With PW91, we obtain for tungsten phosphide in P-6m2 (on the lattice of NbP) an electronic DOS in a window of about ±0.2 eV centered on the Fermi energy of 0.453 states/eV per atom and a Fermi velocity averaged over the Fermi surface of 5.956 10⁵ m/s.
Calculations on AuAlS2 in R3m with LAK yield an electronic DOS in a window of about ±0.2 eV centered on the Fermi energy of 0.126 states/eV per atom.